With transition-state theory on r2SCAN+rVV10, we obtain for the reaction Ru(PhEt)(Et-chd) → Ru(PhEt)* + Et-chd (Ru(PhEt)(Et-chd) = (1-ethyl-1,4-cyclohexadiene)(ethylbenzene)ruthenium) at a full inhibitor layer of (dimethylamino)trimethylsilane (bound by SiMe3(NMe2) + H* → SiC3H9* + C2H7N; 0.7 per nm²) on methylated amorphous SiO2 with 2.8 × 10¹⁴ Si-CH3/cm² and 1.4 × 10¹⁴ OH/cm² (SiOCH model) (surface cell area 1.45 nm², p = 10 Pa) (remark: not checked against measurements; crowded by its periodic images; no saddle was found; one patch of a glass that a learned potential made; the products lie above the transition state; the slab may have a lower form; with estimated vibrations) a log10 of the net turnover frequency in s⁻¹ at 150 °C, neglecting competing reactions of -38.2, a log10 of the net turnover frequency in s⁻¹ at 250 °C, neglecting competing reactions of -30.9 and a log10 of the net turnover frequency in s⁻¹ at 350 °C, neglecting competing reactions of -25.9.
Calculations on the gas-phase formation of Cu(NH2NH) and HCl from CuCl and N2H4 by protonolysis with r2SCAN-D4//ωB97X-D3(BJ) (remark: the same calculation in ωB97M-V missed its lab check on transition metals' reaction enthalpies) yield a ΔrH(298 K) of 115.8 kJ mol⁻¹.
With rev-vdW-DF2, we obtain for the reaction MoH2Cp2* → MoH2(Cp)* + (Cp)* on Mo(110) precovered with 1.7 (Cp) per nm² (A = 1.75 nm²) (remark: this method missed its lab check on clean surfaces' barriers; the barrier may be far too high, as the path may not begin at the reactant's lowest pose; the clean surface was searched harder than the layer; the clean surface's value is doubtful) a ΔEa,app (covered − clean), with gas-phase reference states of 1.18 eV.
With HSE06-D3(BJ)//r2SCAN+rVV10, we obtain for the reaction HfCp2Cl2 → Hf(C5H5)2Cl* + Cl* (HfCp2Cl2 = dichlorobis(cyclopentadienyl)hafnium) on hydroxylated monoclinic ZrO2(-111), with 4.5 bridging OH per nm² (1.33 nm² cell) (remark: r2SCAN+rVV10 missed its lab check on barriers; includes a rearrangement of the surface) an activation barrier from the adsorbed state of 0.18 eV.
With RPBE, we obtain for Ag(111)-supported Al6 cluster (unreacted with the surface) (remark: the same calculation in r2SCAN+rVV10 missed its lab check) an energy of the heaped or upright form less the flat-lying form of 0.48 eV.
With rev-vdW-DF2, we obtain for the splitting of surface-bound CHCHC into surface-bound CHC and CH on the Si-terminated (210) face of TiSi (b shortest, a longest) (remark: not checked against measurements) a reaction energy relative to isolated adsorbed species, without coadsorbate interactions of 0.64 eV.
With r2SCAN ΔSCF on r2SCAN+rVV10 geometries, we obtain for a W atom (in Cl3OW; bonded to O and 3 Cl, and to 2 Ir of the surface) of reacted WOCl4 (split into Cl3OW (on Ir) and Cl (on Ir)) on pristine Ir(111) (coverage 0.98 × 10¹⁴ cm⁻²) (remark: not checked against measurements; other products may be lower; less sure for a transition metal in a compound) a W 4f7/2 CLS after adding the surface's pre-adsorption work function (ref. W bonded to O and 4 Cl in WOCl4 gas) of -4.32 eV, an initial-state part of the W 4f7/2 shift (relative to W bonded to O and 4 Cl in gaseous WOCl4, after adding the adsorbate-free surface's work function) of -1.03 eV and a final-state (screening) part of the W 4f7/2 shift (relative to W bonded to O and 4 Cl in gaseous WOCl4, after adding the adsorbate-free surface's work function) of -3.29 eV.
With r2SCAN-D4//ωB97X-D3(BJ), we obtain for the gas-phase protolysis Al(CH3CH(CH3)O)(CH3)2 + HCOOH → Al(CH3CH(CH3)O)(HCOO)(CH3) + CH4 (remark: the same calculation in ωB97M-V missed its lab check on activation energies) an enthalpy of activation at 298 K (singlet pathway, from separated reactants) of -84.8 kJ mol⁻¹.